First-principles data

| crystal | case | theory | remark | lower limit of log_10[R_uptake(Ru(0001))/R_uptake(SiO2)] at 250 °C | upper bound on log10 of the uptake-rate ratio, Ru(0001) to SiO2, at 250 °C |
|---|---|---|---|---|---|
| bare Ru(0001) versus amorphous SiO2 with 4.1 OH per nm² | initial uptake of tricarbonyl(trimethylenemethane)ruthenium after the inhibitor C6H6 (100 Pa; a layer with a one-molecule gap in each cell wherever it stays), precursor at 10 Pa | transition-state theory on r2SCAN+rVV10 (no better than guessing on published processes) | this method missed its lab check on sticking probabilities; first steps on ideal surfaces, not a film's selectivity; one patch of a glass that a learned potential made; the limits are for a further step that takes 1 s or no time; the reference surface relaxed to a lower form; the slab has a lower form; this approach missed its lab check on selectivity; uptake on Ru(0001) may be too high | 7.3 | 8.8 |